Calculated properties

When Li-V codoped zincblende AlN with 12.5% and 12.5% of the cations replaced, respectively (fully relaxed, single Al36Li6V6N48 SQS) is calculated with DFT-r2SCAN (remark: not checked against measurements), the lattice constant a is 4.400 Å.
We ran DFT-r2SCAN on NaCl-type GaN with 8.33% Be and 8.33% Sn substitution on the cation sublattice (fully relaxed, single Ga40Be4Sn4N48 SQS) (remark: not checked against measurements) and found that its lattice constant a is 4.261 Å.
We ran DFT-r2SCAN on polar orthorhombic (Pca21) HfO2 with Y on 12.5% of the cation sites and compensating vacancies on 3.12% of the O sites (film orientation (001), -2% biaxial strain, Hf28Y4O62 simulation cell, one quasi-random structure) (remark: not checked against measurements) and found that its lattice constant a is 5.156 Å, its lattice constant b is 4.967 Å and its lattice constant c is 5.190 Å.
When layered hexagonal phase of AlN containing calcium at 16.7% and silicon at 16.7% of the cation sites, constrained to stay flat (in-plane cell vectors of the wurtzite phase's (0001) plane scaled by -2% biaxial strain, one special quasi-random Al32Ca8Si8N48 cell) is calculated with DFT-r2SCAN (remark: not checked against measurements), the lattice constant a is 3.122 Å and the lattice constant c is 5.229 Å.